DFT results

laurionite-type HPbOBr(100) (film 10.9 angstroms in thickness) was studied in r2SCAN, where its E_surf equals 0.36 J m-2.

Within PBEsol, the (100) surface of HfTi3 (Imm2) (4.5 Å film) is found to have an E_surf of 2.00 J m-2.